Simulation summary

Calculations on amorphous indium gallium zinc oxide (In:Ga:Zn = 3:1:2 in atomic ratio) with interstitial hydrogen (EF at CBM, ½H2 as reference state, 168-atom structure no. 5) with HSE06 hybrid DFT (remark: a learned potential made the glass; the activation energy is too high, to judge by measurements; the highest saddle's energy is only estimated) yield a ΔEf(min) + ΔEm(long-range) for charge state +1 of 0.10 eV.